DFT results

crystal	space group	system	theory	result	experimental value
LuBr3	R-3	-	PBE	ρ 4.34 g/cc; formation energy ΔE_cp relative to the most competing phases -399 meV atom⁻¹; cohesive energy 3.93 eV atom⁻¹	density 5.17 g/cm³ (rhombohedral)
CoPdCl4	P2/m	-	r2SCAN+U	ρ 3.74 g/cc; formation energy ΔE_cp relative to the most competing phases 43 meV atom⁻¹	-
NaCu3S3	P-6m2	spin polarisation off	r2SCAN	ρ 4.30 g/cc; cohesive energy 3.54 eV atom⁻¹; density of states at the Fermi energy 0.941 per eV per atom	-
EuZrN2	Fd-3m	-	r2SCAN	ρ 8.10 g/cc; formation energy ΔE_cp relative to the most competing phases 20 meV atom⁻¹; cohesive energy 6.07 eV atom⁻¹; density of states at the Fermi energy 0.53 per eV per atom	-
orthorhombic SrCeO3	-	-	r2SCAN	ρ 5.74 g/cc; formation energy ΔE_cp relative to the most competing phases 21 meV atom⁻¹; cohesive energy 6.29 eV atom⁻¹	density 5.854 g/cm³ (perovskite, from unit-cell volume)
TlRhTeBr2	C2/m	-	r2SCAN+rVV10	ρ 7.22 g/cc; cohesive energy 3.41 eV atom⁻¹	-
AlP3O9	P4_32_12	spin polarisation off	r2SCAN+rVV10	ρ 2.11 g/cc; cohesive energy 5.63 eV atom⁻¹	AlP3O9 (tetragonal): density 2.78 g/cm³
Mn5PtSn2	P-4m2	-	r2SCAN	ρ 9.01 g/cc; formation energy ΔE_cp relative to the most competing phases 51 meV atom⁻¹; cohesive energy 3.75 eV atom⁻¹; density of states at the Fermi energy 0.47 per eV per atom	-
BaLaMgRuO6	F-43m	-	r2SCAN	ρ 6.57 g/cc; formation energy ΔE_cp relative to the most competing phases 33 meV atom⁻¹; cohesive energy 5.74 eV atom⁻¹	-
Th4Ni4Si7	Cmcm	-	r2SCAN	ρ 8.47 g/cc; formation energy ΔE_cp relative to the most competing phases 7 meV atom⁻¹; cohesive energy 5.87 eV atom⁻¹; density of states at the Fermi energy 0.41 per eV per atom	-
CsK2YF6	F-43m	-	r2SCAN	ρ 3.36 g/cc; formation energy ΔE_cp relative to the most competing phases 53 meV atom⁻¹; cohesive energy 4.72 eV atom⁻¹	-
Li5Mn3F12	P1	-	r2SCAN+U	ρ 3.23 g/cc; formation energy ΔE_cp relative to the most competing phases 52 meV atom⁻¹	-